Simulation summary

Calculations on holes in cubic Zn₄Te₃Se (P4̄3m, no. 215) with PBEsol on HSE06 bands+SOC yield a charge-carrier drift mobility μ at a temperature of 300 K of 140 cm² V⁻¹ s⁻¹, a density-of-states-weighted mobility at room temperature of 94 cm² V⁻¹ s⁻¹, a D(300 K) of 3.6 cm²/s, a transport lifetime τtr at room temperature of 41 fs, an acoustic phonon contribution to resistivity (to the nearest 5%) of 10 and a conductivity mass (300 K) of 0.51 mₑ.
Calculations on tetragonal Er₂CdGe₂ (erbium cadmium germanide) (P4/mbm, no. 127) with r²SCAN yield a plasma frequency of 3.1 eV, a r.m.s. band velocity at the Fermi level of 0.54 ×10⁶ m/s, a total density of states at EF (spin up + spin down) of 0.27 per eV per atom, an electron–phonon coupling constant λ of 0.28, an electron–phonon transport coupling constant λtr of 0.31 and a phonon energy at 50% of the integrated transport EPC strength λtr of 13 meV.
With r2SCAN+SOC, we obtain for conduction electrons in tetragonal AgHg₂AlSe₄ (silver mercury aluminum selenide) (I4̄2m, no. 121) (remark: The undoped crystal's own electrons and holes change the coefficient by 10 μV/K or more up to 10¹⁸ per cm³ at 600 K and up to 10¹⁸ at 900 K, and the second set's often at heavier doping and lower temperature too. Those values hang on the gap, and on giving electrons and holes the same relaxation time. r2SCAN usually makes a gap too narrow. HSE06 gives these bands a gap of 0.93 eV) a S (300 K, doping 1e+18 cm⁻³) of -161 μV K⁻¹ and a S (300 K, doping 1e+19 cm⁻³) of -54 μV K⁻¹.
With r²SCAN, we obtain for tetragonal TlIO₄ (thallium periodate) (I4₁/a, no. 88) a lattice vibrational free energy at 50 K of 54 meV atom⁻¹, a lattice vibrational free energy at 100 K of 49 meV atom⁻¹, a lattice vibrational free energy at 200 K of 28 meV atom⁻¹, a lattice vibrational free energy at 298 K of -1 meV atom⁻¹, a lattice vibrational free energy at 600 K of -129 meV atom⁻¹ and a lattice vibrational free energy at 1000 K of -353 meV atom⁻¹.